Computed values

compound  symmetry  case  theory  remark  result
Mg3 Pb4 S3 Se4  Cm  Sb_Se center (site 4 of 4), 1 in every 12 substituted  LDA  doubtful: it includes the strain energy of another functional's geometry  substitution energy 2.10 eV
S2 Se8 Sn5  C2/m  2D sheet, 2L  r²SCAN+D3(BJ)  -  hole mass (harmonic mean over directions) 0.364 m_e